DFT results

scandium hafnium boride ScHf2B2 (P4/mbm) by r2SCAN -> magnetic moment 0.00 μB per atom
scandium sulfide Sc5S6 (P-31c) by r²SCAN+rVV10 -> magnetic moment 0.00 μB per atom
In2O7W (P4/nmm) by r²SCAN+rVV10 -> magnetic moment 0.00 μB per atom
zinc scandium oxide Zn2Sc2O5 (Pnma) by r2SCAN -> magnetic moment 0.00 μB per atom